{"compound": "BiHgNaBr₃Cl₃", "space_group": "#1", "method": "r2SCAN", "V/N [Å3/atom]": 33}
{"compound": "ordered Sc₀.₅Al₀.₅N", "space_group": "#156", "system": "external pressure of 7.5 GPa", "method": "evGW0@r²SCAN", "computed energy gap [eV]": 4.8}
{"compound": "TaTl₂AgO₄", "space_group": "#8", "method": "LDA", "remark": "doubtful: it includes the strain energy of another functional's geometry", "ΔHf [eV atom⁻¹]": -1.6}
{"compound": "PbIn", "space_group": "#123", "method": "WC", "density of states within about 0.2 eV of the Fermi energy [states/eV per atom]": 0.507, "average vF [10⁵ m/s]": 12.17}